Q: What does r2SCAN give for an O atom (bonded to 2 In and 1 Zn; 3.02 Å from the defect) at interstitial H (charge +1; as a hydroxyl; nearest metals Ga at 2.5 Å, Ga at 2.6 Å, In at 2.6 Å, In at 2.7 Å and In at 2.7 Å) in a-InGaZnO4 (cooling rate 3 K/ps) (remark: such values missed their lab check; a learned potential made the glass)?
A: The ¹⁷O NMR quadrupolar coupling parameter C_Q is 4.38 MHz and the quadrupolar asymmetry parameter ηQ is 0.45.